First-principles data

| Crystal | Method | Remark | Thermochemical threshold energy at 0 K [eV] |
|---|---|---|---|
| electron-impact ion-pair formation from gas-phase SeO2F2 giving rearranged SeO2F⁺ and F⁻ | PBE0-D3(BJ)//ωB97X-D3(BJ) | not checked against measurements | 10.85 |